formula & symmetry & system & experiment & functional & remark & result \\
\hline
zinc molybdate (ZnMoO$_{4}$) & P2/c, no. 13 & O-site H (2-fold site), 1 in 16 & undoped ZnMoO4 (wolframite, P2/c): band gap = 3.22 eV & GW (G₀W₀@r2SCAN) & - & calculated widest gap near the Fermi level 2.446 eV; calculated gap between filled and empty levels 2.446 eV \\
Mo$_{3}$Re$_{2}$S$_{7}$Te$_{3}$ & Cm, no. 8 & - & - & r2SCAN+D3(BJ) & - & volume 20.2 Å³/atom \\
La2Ir4AlSn3 & P-4m2 & neutral H interstitial, 30-atom cell & - & r2SCAN+rVV10 & - & density of states within about 0.4 eV of the Fermi level 0.535 states/eV per atom \\
Sc5Cu5O13 & P1 & Y substituting for Sc (site 3 of 5), 20% Y & - & PBEsol & - & net spin moment of the cell 0.000 μB; largest spin moment on one atom 0.330 μB \\
Pu$_{2}$Ni$_{2}$In(100) & P4/mbm, no. 127 & 10.6 Å film & - & HSEsol & not the ground state & calculated band gap 0.00 eV \\
Nb$_{3}$S$_{4}$ & P-3m1, no. 164 & 2D form, 1 layer & - & r2SCAN+D3(BJ) & - & mean distance to the nearest neighbour 2.485 Å; height between the outermost atoms 9.763 Å; lattice constant a 3.285 Å \\
In$_{2}$PAs & Pca2$_{1}$, no. 29 & - & - & PBEsol & - & elastic Debye temperature 263.4 K \\
NbAu$_{4}$Ag(110) & P4/mmm, no. 123 & 6.1 Å film & - & LDA & - & density of states within about 0.2 eV of the Fermi level 0.622 states/eV per atom \\
W2ReS5Se & Cm & - & - & LDA & doubtful: it includes the strain energy of another functional's geometry & formation energy -0.78 eV/atom \\
MgRh$_{6}$Si$_{4}$ & P-6m2, no. 187 & neutral vacant Si site (9-fold site), 33-atom cell & - & r2SCAN+D3(BJ) & - & density of states within about 0.4 eV of the Fermi level 0.495 states/eV per atom \\
LuNbO4 & C2/m & (110) surface, 11.3 Å film & - & HSE06 & - & electron affinity 2.24 eV \\
TiNbZn$_{4}$ & F-43m, no. 216 & Zn-site Ag, 1 in 16 & - & PBEsol & - & density of states within about 0.4 eV of the Fermi level 0.995 states/eV per atom \\